InGaZnO4 (amorphous, quench rate = 270 K/ps), In atom (with a share of the trapped electrons; neighbours O at 2.11, 2.19, 2.23 and 2.33 Å; nearest metal Ga at 2.85 Å; 2.25 Å from the defect) at an O vacancy (charge 0; the missing O was bonded to 2 In, 1 Ga and 1 Zn; nearest metals Ga at 1.5 Å, Zn at 2.2 Å, In at 2.3 Å, In at 2.8 Å and Ga at 3.3 Å) | r2SCAN (remark: a learned potential made the glass) | defect-induced increase in the s-electron population of the atom's sphere: 0.09